DFT results

* the reaction cyclo[CCCCH(O)CH]* → CCHCH(O)CC* on Ru(10-15): harmonic transition-state theory on optB88-vdW//rev-vdW-DF2 (remark: the same calculation in rev-vdW-DF2 missed its lab check on barriers) log10(k_f/s⁻¹) at 200 °C 5.4, log10(k_f/s⁻¹) at 300 °C 6.8, log10(k_f/s⁻¹) at 400 °C 7.7, log10 of the reverse rate constant in s⁻¹ at 300 °C 0.8
* elementary step CH2CN* + * → CHCN* + H* on Cu(111): harmonic transition-state theory on optB88-vdW//rev-vdW-DF2 (remark: the same calculation in rev-vdW-DF2 missed its lab check on barriers) log10(k_f/s⁻¹) at 200 °C -1.9, log10(k_f/s⁻¹) at 300 °C 0.7, log10(k_f/s⁻¹) at 400 °C 2.5, log10 of the backward rate constant in site⁻¹ s⁻¹ at 300 °C and unit coverages 6.4
* SiF2N(CH3)2* → N(CH3)2* + SiF2* on the Si-terminated (10-11) surface of hexagonal MoSi2: harmonic transition-state theory on r²SCAN+rVV10//rev-vdW-DF2 (remark: the same calculation in rev-vdW-DF2 missed its lab check on barriers) log10(k_f/s⁻¹) at 200 °C 4.6, log10(k_f/s⁻¹) at 300 °C 6.1, log10(k_f/s⁻¹) at 400 °C 7.2, log10 of the backward rate constant in site⁻¹ s⁻¹ at 300 °C and unit coverages 5.8
* reaction Ta(N(CH3)2)2* + H* → Ta(N(CH3)2)* + HN(CH3)2* on Al-terminated Al3Ta(110): harmonic transition-state theory on RPBE//rev-vdW-DF2 (remark: the saddle is only one stage's, and another may be higher; DFT didn't follow the whole path) 200 °C forward rate constant per site at unit coverages, log10(k/s⁻¹) 4.5, 300 °C forward rate constant per site at unit coverages, log10(k/s⁻¹) 6.2, 400 °C forward rate constant per site at unit coverages, log10(k/s⁻¹) 7.4, log10 of the backward rate constant in site⁻¹ s⁻¹ at 300 °C and unit coverages 4.2